r2SCAN+rVV10 predicts that C₁₂H₁₁BrO₄S (P1̄, #2) has a mean Bader basin volume (C) of 9.5 Å³, a mean Bader basin volume (H) of 6.1 Å³, a mean Bader basin volume (O) of 16.1 Å³, a mean Bader basin volume (S) of 16.1 Å³ and a mean Bader basin volume (Br) of 35.5 Å³.
r2SCAN+U gives Ba₃Ti₂₀O₄₀ (C2/m, #12) a mean Bader basin volume (Ba) of 26.3 Å³, a mean Bader basin volume (Ti) of 7.1 Å³ and a mean Bader basin volume (O) of 13.4 Å³.
DFT-r2SCAN gives ZrPd4As2 (P42/mnm) a mean Bader basin volume (Zr) of 15.9 Å³, a mean Bader basin volume (Pd) of 16.6 Å³ and a mean Bader basin volume (As) of 16.8 Å³.
r2SCAN+rVV10 predicts that C₂H₈ClNS (P2₁/c, #14) has a mean Bader basin volume (C) of 8.5 Å³, a mean Bader basin volume (H) of 5.1 Å³, a mean Bader basin volume (N) of 12.5 Å³, a mean Bader basin volume (S) of 26.5 Å³ and a mean Bader basin volume (Cl) of 33.5 Å³.